DFT results

Y5Bi4Se in I4/m, #87 by r²SCAN+SOC → density of states within about 0.2 eV of the Fermi level 0.247 states/eV per atom
AgInSn3 in C2/m, (001) surface, 5.8 Å film by r²SCAN+SOC → work function 4.27 eV
In3AlAs4 in P-4m2, Ga substituting for In (site 1 of 2), 1 in 12 by r²SCAN → computed widest gap near the Fermi level 0.631 eV, computed gap between filled and empty levels 0.631 eV
TaMoTe4, I_Te center (site 2 of 4) in a sheet, sublattice concentration 1/24 by DFT-LDA (remark: doubtful: it includes the strain energy of another functional's geometry) → substitution energy -0.64 eV
LaPd2Ga in R-3m by r²SCAN+SOC → volume 20.7 Å³/atom
MnPt3O8 in R-3m, #166, 2D slab, 1 monolayer by r²SCAN+rVV10 (remark: not the ground state) → energy of formation -0.85 eV/atom
La3Fe2B2N3 in I4/mmm, #139, (100) surface, 5.5-Å-thick slab by r²SCAN → surface energy 1.65 J/m2
SnNi2Se2S in C2/m, #12 by GGA-PBEsol → mean distance from Se to its 3 nearest neighbours 2.366 Å, mean distance from S to its 3 nearest neighbours 2.248 Å
Ti3AlC in R-3m, #166 by r²SCAN+D3(BJ) → density of states within about 0.4 eV of the Fermi level 0.633 states/eV per atom
CsPbBiCl6 in P312, (11-20) surface, 3.7 Å film by GGA-PBEsol → electron affinity 3.65 eV
Au3InSb2 in I4/mmm, #139, (110) surface, 8.4-Å-thick slab by r²SCAN → work function 4.40 eV
Be8PO7 in Cm, #8, closely spaced dopants by HSE → computed widest gap near the Fermi level 3.942 eV, computed gap between filled and empty levels 3.942 eV, interaction energy of the pair (negative for attraction) -4.804 eV
VPt5Ni6 in Immm, #71, neutral vanadium-on-Pt antisite (site 2 of 3), 36-atom supercell, referenced to the pure elements by r²SCAN → defect formation energy -1.10 eV
rock-salt sodium hydride, neutral V_H center, 54-site supercell by GGA-PBEsol → net spin moment of the cell 1 μB, largest spin moment on one atom 0.020 μB
FrRbSb3 in Fmmm, neutral Rb-on-Fr antisite, 30-atom cell by vdW-DF-cx → computed widest gap near the Fermi level 0.220 eV, computed gap between filled and empty levels 0.220 eV
RbKAuSb in Amm2, Si substituting for Sb (10-fold site), 1 in 8 by HSE (remark: doubtful) → computed widest gap near the Fermi level 0.735 eV
RuPt in P4/mmm, #123, (110) surface, 11.4-Å-thick slab by vdW-DF-cx → density of states within about 0.2 eV of the Fermi level 1.466 states/eV per atom
Zr2TiS6, neutral V_S center (next to 2 Ti and 1 Zr) in a sheet, 27-site supercell by GGA-PBEsol → net spin moment of the cell 2 μB, largest spin moment on one atom 0.470 μB
Nb5S4 in I4/m, #87, Cl_S center, sublattice concentration 1/12 by GFN1-xTB (tight binding) → density of states within about 0.4 eV of the Fermi level 1.397 states/eV per atom
BaAsF in Cmcm, #63, (001) surface, 4.3-Å-thick slab by optPBE-vdW → work function 3.59 eV
ScPdNi2 in P4/mmm, neutral Pd vacancy, 32-atom cell by BLYP → density of states within about 0.4 eV of the Fermi level 0.958 states/eV per atom, spin polarisation near the Fermi level -12.32 %, largest spin moment on one atom 0.137 μB
Sc2CoPt3Si4 in P-4m2, #115 by HISS → density of states within about 0.4 eV of the Fermi level 0.296 states/eV per atom
Rh4Ni in Immm, #71, (001) surface, 6.6-Å-thick slab by GGA-PBEsol → density of states within about 0.2 eV of the Fermi level 2.005 states/eV per atom, spin polarisation near the Fermi level -1.16 %, largest spin moment on one atom 0.501 μB
Au3Cu in Pm-3m, #221, Al_Au center, sublattice concentration 1/24 by PET-OMAD-S (machine-learned potential) → substitution energy -0.93 eV
Rb2ReFCl5 in I4mm, neutral F vacancy, 36-atom cell by HSE → computed widest gap near the Fermi level 1.794 eV, computed gap between filled and empty levels 1.794 eV, net spin moment of the cell 13 μB
CaNi4O8 in R-3m, #166, N_O center (site 1 of 2), sublattice concentration 1/16 by GGA-PBEsol → substitution energy 2.67 eV
MgCd2Te3 in Cmc21, (110) surface, 9.0 Å film by GGA-PBEsol → electron affinity 3.64 eV
Cd2SnPbPAs3 in P1, #1 by r²SCAN → computed band gap 0.00 eV
In3Al2BAs6 in Cm, #8 by HSE → mean distance from In to its 4 nearest neighbours 2.601 Å
WAlN2 in P3m1, #156, (11-20) surface, 7.5-Å-thick slab by r²SCAN → computed band gap 0.00 eV
YO2 in C2/m, #12 by HSE → computed smallest direct gap 5.869 eV
ε-Ti2N in P42/mnm, W substituting for Ti, 1 in 16 by SevenNet-l3i5 (machine-learned potential) → substitution energy 2.45 eV